DFT results

When non-crystalline Al₂₂.₆Si₁₀.₉Ca₅.₄O₆₁.₁ is calculated with r²SCAN+rVV10 (remark: a learned potential made the glass; this method failed its lab check; its conductivities tend to be low), the Allen-Feldman thermal conductivity (600 K) is 1.29 W/(m K).

When non-crystalline Zr₁₆Bi₈W₈O₆₈ is calculated with r²SCAN+rVV10 (remark: a learned potential made the glass), the harmonic heat capacity (500 K) is 0.392 J/(g K) and the harmonic heat capacity (600 K) is 0.404 J/(g K).

We ran r²SCAN with HSE06's shift on non-crystalline Al₂₀.₈Hf₁₂.₄Mg₅.₄O₆₁.₄ (remark: a learned potential made the glass) and found that its calculated Tauc gap is 5.756 eV and its refractive index at 633 nm is 1.830.

We ran HSE06 on Si on Te's site in amorphous TeO2 (mean over sites) (remark: this method failed its lab check; a learned potential made the glass; the carrier often lies away from the defect) and found that its transition level above valence band (+1/0) is 0.64 eV, its transition level below conduction band (+1/0) is 3.28 eV, its transition level above valence band (0/-1) is 2.97 eV, its transition level below conduction band (0/-1) is 0.95 eV, its transition level above valence band (-1/-2) is 2.10 eV and its transition level below conduction band (-1/-2) is 1.82 eV.